At the LDA+SOC level, NpCuSe2 (P2_1/c) shows a magnetic moment per atom of 0.89 μ_B/atom.
According to r²SCAN, BaPb (P-1) has an electronic DOS in a window of about ±0.2 eV centered on the Fermi energy of 0.417 states/eV per atom, a modulus of rigidity (Hill average) of 15.78 GPa, a Young's modulus (Voigt–Reuss–Hill average) of 39.50 GPa, a Poisson's ratio (Hill) of 0.252, an aggregate compressional wave velocity VP of 2.525 km s⁻¹ and a polycrystalline transverse sound velocity of 1.454 km s⁻¹.
At the GGA-PBEsol level, Co3AgAl4 (Im-3m) shows a volume per atom of 12.4 A^3/atom.
According to GGA-PBEsol, TiFeCoIn (F-43m) (remark: without LO-TO splitting) has a highest-frequency Γ mode without LO–TO splitting of 251 1/cm.
At the GGA-PBEsol level, MnAu8Cu2 (C2/m) (+0.75% biaxial strain in the (100) plane) shows a magnetic moment per atom of 0.37 μ_B/atom.
According to rigid-ion Morse (force field), BaAl4O7 (C2/c) (+3.6% uniaxial strain along [001]) has an energy relative to the unstrained structure of 6.304 meV atom⁻¹ and a uniaxial normal stress (compression negative) of 4.438 GPa.
According to r²SCAN, PdCoNiSi6 (Imm2) has a density ρ of 5.306 g cm⁻³, a mean nearest-neighbour distance of 2.327 angstrom, an a-axis lattice constant of 3.830 angstrom, a unit-cell edge length b of 5.577 angstrom, a lattice parameter c of 11.50 angstrom and a mean Pd-site bond distance (CN = 8) of 2.461 angstrom.
According to optB88-vdW, Ti5Al2C3 MAX phase has an electronic DOS in a window of about ±0.2 eV centered on the Fermi energy of 0.342 states/eV per atom.
At the HSE06 level, LiCdSeH (R-3m) shows an enthalpy of formation of -0.52 eV atom⁻¹.
According to GGA-PBEsol, MgCu4Sn-type MgYNi4 (+2% uniaxial strain along [110]) has an electronic DOS in a window of about ±0.2 eV centered on the Fermi energy of 0.864 states/eV per atom, an energy relative to the unstrained structure of 2.658 meV atom⁻¹ and a uniaxial normal stress (compression negative) of 3.202 GPa.
At the GGA-PBEsol level, Ba2CdS3 (P-3m1) shows a lowest q = 0 optical phonon frequency ν_opt (minus sign if imaginary) of 50.89 1/cm.
According to GGA-PBEsol, ZrRuFeSn (F-43m) (on the lattice of ZrRuFeGe) has an electronic DOS in a window of about ±0.2 eV centered on the Fermi energy of 0.131 states/eV per atom, a modulus of rigidity (Hill average) of 137.9 GPa, a Young's modulus (Voigt–Reuss–Hill average) of 359.4 GPa, a stiffness matrix element C11 of 478.6 GPa, a stiffness matrix element C12 of 217.4 GPa and a stiffness matrix element C44 of 143.0 GPa.